Task: estimate the PET-OMat-S (machine-learned potential) result for Fe2Co3Ni3 [Pmmm, #47].
Answer: mean atomic volume 11.0 Å³ per atom

Task: estimate the PET-OMat-S (machine-learned potential) result for LaBiAl2O6 [P42/mcm, #132] (biaxially strained by -1% in the (001) plane).
Answer: mean atomic volume 10.9 Å³ per atom